Simulation summary

bare β-Ga2O3(010), etch step *OH + *OH → *O + H2O(g) (H2O forming from OH and a neighbouring OH; once the site has reacted with 2 HCl), 1.37 nm² cell
functional: r2SCAN+rVV10
remark: the saddle covers only a later part of the step; the surface is metastable, as it has a lower form; so low a frequency is only rough
lower bound on the transition state's imaginary frequency: 137 cm-1

reaction Ni(CH2CHCH2)2* → Ni(CH2CHCH2)(CH2CHCH)* + H* on Ni-terminated δ-Ni2Si(100) (axes b < a < c) precovered with 7.6 H per nm², surface cell area 1.05 nm²
functional: harmonic transition-state theory on rev-vdW-DF2
remark: this method missed its lab check on clean surfaces' barriers; the layer rearranges into a higher form than its reference, and a lower one may exist; may be too fast, as any rise to the separated fragments isn't counted
log10 of the forward rate constant in s⁻¹ (200 °C): 4.7
log10 of the forward rate constant in s⁻¹ (300 °C): 6.1
log10 of the forward rate constant in s⁻¹ (400 °C): 7.0
log10 of the reaction probability per collision from the gas (300 °C, if the layer doesn't block it): 0.0

VSi2 in P6222, free-standing 0.74 nm thick (10-11) film, 16 atomic layers, both faces Si-terminated and cut 0.60 Å above the next Si layer
functional: PBEsol on rescaled r2SCAN geometries
remark: functionals differ widely on its moments
largest atomic magnetic moment: 0.00 μB

aqueous conversion of [Ru(C10H12N2O8)(H2O)]²⁻ (octahedral, singlet, ligand bound by 2 amine N and 3 carboxyl O) to [Ru(C10H12N2O8)]²⁻ (octahedral, singlet, ligand bound by 2 amine N and 4 carboxyl O), balanced by liquid water; ligand, in any protonation state: ethylenediaminetetraacetate
functional: ωB97M-V/SMD//B3LYP-D4 with 12 explicit outer waters and a learned potential's vibrations
remark: not checked against measurements; unsure by about 10 kJ/mol
standard Gibbs energy change at 25 °C: 28.0 kJ/mol